Calculated properties

compound, space group, functional, remark, result
tetragonal XeBr2, "I4/mmm, #139", SG4, -, mean electronic relative permittivity 2.444; long-wavelength refractive index (mean over directions) 1.563; birefringence (extraordinary less ordinary index) 0.421
trigonal ZnHgMgS3, "P3m1, #156", PBEsol, doubtful, mean electronic relative permittivity 6.681; long-wavelength refractive index (mean over directions) 2.585
LiGa3As2Se2, P-4m2, PBEsol, doubtful, mean electronic relative permittivity 9.288; long-wavelength refractive index (mean over directions) 3.048
trigonal Zn3MgSeTe3, "P3m1, #156", PBEsol, doubtful, mean electronic relative permittivity 7.870; long-wavelength refractive index (mean over directions) 2.805